Computed values

Crystal & Symmetry & Case & Method & Result \\
\hline
C$_{3}$HSe & P$\bar{1}$ & - & r2SCAN+D4 & net magnetic moment μ 0.00 μB/atom \\
orthorhombic TlPSe2S & Immm & - & r2SCAN meta-GGA & ρ 5.08 g/cm^3; ΔE vs. competing phases 8 meV per atom; cohesive energy 3.01 eV/atom \\
RaZnAsF & P4/nmm & temperature: 300 & r2SCAN+rVV10 & Γ$_{4ph}$/Γ$_{total}$ of heat-carrying phonons at room temperature (r2SCAN, BTE) 8 %; r2SCAN BTE mean free path Λ$_{50}$ at 50% thermal conductivity accumulation at room temperature 23.8 nm \\
La$_{3}$RhIn$_{5}$ & P$\bar{6}$2m & - & phonons alone in PBEsol, at 300 K & electron mean free path at room temperature 4.1 nm \\
CsRb$_{2}$ & I4/mmm & - & r2SCAN meta-GGA & mean atomic volume 103.8 Å3/atom \\
Si$_{2}$N$_{2}$ICl & P2$_{1}$ & - & r2SCAN+rVV10 & ω$_{max}$(Γ) without LO-TO splitting 979 1/cm; Raman shift of the strongest line from 120 to 400 cm⁻¹ 140 1/cm; differential Raman cross-section per unit volume of the most intense peak between 120 and 400 cm⁻¹ 198.1 10⁻⁹ per cm and steradian; total Raman dS/dΩ (non-LO modes, 120–400 cm⁻¹) 539.1 10⁻⁹ per cm and steradian; area of the most intense Raman band in the 120–400 cm⁻¹ range as a percentage of the full-spectrum area 23 % \\
Li2MgGe & F-43m & - & HSE06 hybrid DFT & calculated electronic band gap 0.35 eV \\
CaSn$_{4}$ & Cmmm & - & r2SCAN meta-GGA & ρ 6.34 g/cm^3; ΔE vs. competing phases 130 meV per atom; cohesive energy 3.22 eV/atom; N(E$_{F}$) 0.48 per eV per atom \\